Calculated properties

Cd2Hg2MgZn3Se8 in Cm by PBEsol (remark: doubtful: it includes the strain energy of another functional's geometry) → ΔH_mix relative to CdHgZn₂Se₄ (Pmm2) and CdHgMg₂Se₄ (Pmm2) 1.687 meV per atom